DFT results

A neutral Cd vacancy (next to 4 Te) in Cd3SeTe2 (space group I-4m2) (30-atom cell) was studied in PBEsol (remark: doubtful: the moment doesn't fit the electron count, so bands are partly filled on this k-mesh), where its net spin moment of the cell equals 0.738 μB and its largest spin moment on one atom equals 0.047 μB.

A neutral missing Al atom (V_Al) (6-fold site) in theta-Al2O3 (space group C2/m, monoclinic) (30-atom supercell) was studied in r²SCAN, where its net spin moment of the cell equals 3 μB and its largest spin moment on one atom equals 0.523 μB.

Within LDA, a La dopant on a Ba site (La_Ba) in cubic BaF2 (space group Fm-3m, cubic) (1 in every 8 substituted) (remark: doubtful) is found to have a net spin moment of the cell of 0.157 μB and a largest spin moment on one atom of 0.009 μB.

A neutral native N interstitial (N_i) in tetragonal ScN (space group I4/mmm, tetragonal) (biaxially strained by -3% in the (001) plane, cell of 32 atoms) was studied in PBE, where its net spin moment of the cell equals 1.068 μB and its largest spin moment on one atom equals 0.172 μB.

Zn substituting for In (site 1 of 3) in In3Ga2AlN6 (space group P3m1) (11.1% Zn) was studied in PBEsol (remark: doubtful), where its net spin moment of the cell equals 0.251 μB and its largest spin moment on one atom equals 0.052 μB.

A neutral missing C atom (V_C) (site 3 of 6) in trigonal ZrSiC2 (space group P3m1, trigonal) (36-atom supercell) was studied in RPBE (remark: doubtful: the moment doesn't fit the electron count, so bands are partly filled on this k-mesh), where its net spin moment of the cell equals 1.552 μB and its largest spin moment on one atom equals 0.139 μB.

Within r²SCAN, a neutral missing F atom (V_F) in rhombohedral CsBe2BO3F2 (space group R32, rhombohedral) (36-atom supercell) is found to have a net spin moment of the cell of 1 μB and a largest spin moment on one atom of 0.142 μB.

Within rVV10, an As dopant on a Te site (As_Te) (site 1 of 3) in trigonal W2SeTe3 (space group P3m1, trigonal) (16.7% As substitution) (remark: doubtful) is found to have a net spin moment of the cell of 0.160 μB and a largest spin moment on one atom of 0.092 μB.

A neutral In vacancy (site 1 of 3) in In3GaN4 (space group P3m1) (32-atom cell) was studied in PBE (remark: doubtful: the moment doesn't fit the electron count, so bands are partly filled on this k-mesh), where its net spin moment of the cell equals 1.977 μB and its largest spin moment on one atom equals 0.533 μB.

An O dopant on a Cl site (O_Cl) (site 3 of 3) in tetragonal Rb3Mn2Cl7 (space group I4/mmm, tetragonal) (14.3% O substitution) was studied in TPSS, where its net spin moment of the cell equals 9 μB and its largest spin moment on one atom equals 4.101 μB.

Within WC, a Se dopant on an As site (Se_As) in rhombohedral Al4P3As (space group R3m, rhombohedral) (1 in every 4 substituted) (remark: doubtful) is found to have a net spin moment of the cell of 0.328 μB and a largest spin moment on one atom of 0.006 μB.

Within PBEsol, a Si dopant on a Ni site (Si_Ni) in ilmenite-type MnNiO3 (space group R-3, rhombohedral) (1 in every 8 substituted) is found to have a net spin moment of the cell of 12 μB and a largest spin moment on one atom of 2.959 μB.

A neutral missing La atom (V_La) (site 1 of 5) in monoclinic La5YO9 (space group Cm, monoclinic) (45-atom supercell) was studied in r²SCAN, where its net spin moment of the cell equals 3 μB and its largest spin moment on one atom equals 0.764 μB.

A neutral missing Cd atom (V_Cd) (next to 1 S and 3 Se) in trigonal Cd2SSe (space group P3m1, trigonal) (32-atom supercell) was studied in PBEsol (remark: doubtful), where its net spin moment of the cell equals 0.093 μB.

A Sb dopant on a S site (Sb_S) (next to 3 Cr and 1 Cu) in tetragonal CuAlCr4S8 (space group I-4m2, tetragonal) (1 in every 16 substituted) was studied in PBE, where its net spin moment of the cell equals 22.99 μB and its largest spin moment on one atom equals 2.921 μB.

Within WC, a Si dopant on a P site (Si_P) (next to 1 Al and 3 In) in trigonal In3AlP3As (space group P3m1, trigonal) (16.7% Si substitution) (remark: doubtful) is found to have a net spin moment of the cell of 0.178 μB and a largest spin moment on one atom of 0.043 μB.

An As dopant on an O site (As_O) (3-fold site) in M'-YTaO4 (1 in every 16 substituted) was studied in PBEsol, where its net spin moment of the cell equals 0.999 μB and its largest spin moment on one atom equals 0.291 μB.

A neutral missing Nb atom (V_Nb) in rhombohedral Li2TaNbO6 (space group R3, rhombohedral) (40-atom supercell) was studied in PBE, where its net spin moment of the cell equals 5 μB and its largest spin moment on one atom equals 0.840 μB.

Within r2SCAN+rVV10, a neutral native S interstitial (S_i) in rhombohedral CuCrS2 (space group R3m, rhombohedral) (28-atom supercell) is found to have a net spin moment of the cell of 21 μB and a largest spin moment on one atom of 2.739 μB.

An In dopant on a Si site (In_Si) in rhombohedral Hf3Si3N8 (space group R3, rhombohedral) (1 in every 6 substituted) was studied in PBEsol, where its net spin moment of the cell equals 1 μB and its largest spin moment on one atom equals 0.359 μB.

Cd substituting for Ga in YScGaN3 (space group P3m1) (1 in 4) was studied in LDA (remark: doubtful), where its net spin moment of the cell equals 0.327 μB and its largest spin moment on one atom equals 0.050 μB.

Within r2SCAN+D3(BJ), a neutral missing Ga atom (V_Ga) in GaP (32-atom supercell) (remark: doubtful: the moment doesn't fit the electron count, so bands are partly filled on this k-mesh) is found to have a net spin moment of the cell of 1.89 μB and a largest spin moment on one atom of 0.161 μB.

Within PBE+D3(BJ), an As dopant on a Se site (As_Se) (3-fold site) in monoclinic BiSbSeTe2 (space group Cm, monoclinic) (1 in every 6 substituted) (remark: doubtful) is found to have a net spin moment of the cell of 0.278 μB and a largest spin moment on one atom of 0.023 μB.

Within PBE, a neutral Te-on-Bi antisite (next to 1 Se and 5 Te) in a sheet of Bi2Sb2SeTe5 (20-atom cell) (remark: doubtful) is found to have a net spin moment of the cell of 0.049 μB and a largest spin moment on one atom of 0.012 μB.

Within PBE+D3(BJ), a Pb dopant on an Al site (Pb_Al) (site 2 of 2) in trigonal In2AlN3 (space group P3m1, trigonal) (1 in every 6 substituted) (remark: doubtful: the moment doesn't fit the electron count, so bands are partly filled on this k-mesh) is found to have a net spin moment of the cell of 0.875 μB and a largest spin moment on one atom of 0.148 μB.

A neutral missing N atom (V_N) in sinoite (Si2N2O) (30-atom supercell) was studied in r2SCAN+D4, where its net spin moment of the cell equals 1 μB and its largest spin moment on one atom equals 0.184 μB.

A neutral missing Sn atom (V_Sn) in trigonal ZnSnAs2 (space group P3m1, trigonal) (36-atom supercell) was studied in PBE (remark: doubtful: the moment doesn't fit the electron count, so bands are partly filled on this k-mesh), where its net spin moment of the cell equals 0.649 μB and its largest spin moment on one atom equals 0.220 μB.

Cl substituting for S in InAlS3 (space group R-3) (1 in 18) was studied in PBE (remark: doubtful: the moment doesn't fit the electron count, so bands are partly filled on this k-mesh), where its net spin moment of the cell equals 0.875 μB and its largest spin moment on one atom equals 0.154 μB.

A Pb dopant on a Li site (Pb_Li) in hexagonal RbLiO (space group P63/mmc, hexagonal) (1 in every 8 substituted) was studied in RPBE (remark: doubtful), where its net spin moment of the cell equals 1 μB.

Within TPSS, a Sn dopant on an As site (Sn_As) (site 1 of 3) in rhombohedral In2Ga2PAs3 (space group R3m, rhombohedral) (1 in every 12 substituted) (remark: doubtful: the moment doesn't fit the electron count, so bands are partly filled on this k-mesh) is found to have a net spin moment of the cell of 0.630 μB and a largest spin moment on one atom of 0.148 μB.

A neutral missing Mo atom (V_Mo) in trigonal WMoS3Se (space group P3m1, trigonal) (24-atom supercell) was studied in vdW-DF (remark: doubtful: the moment doesn't fit the electron count, so bands are partly filled on this k-mesh), where its net spin moment of the cell equals 1.109 μB and its largest spin moment on one atom equals 0.155 μB.

A neutral missing I atom (V_I) (site 1 of 2) in orthorhombic Sb2SSeI2 (space group Pmn21, orthorhombic) (24-atom supercell) was studied in PBE+D3(BJ) (remark: doubtful), where its net spin moment of the cell equals 0.332 μB and its largest spin moment on one atom equals 0.047 μB.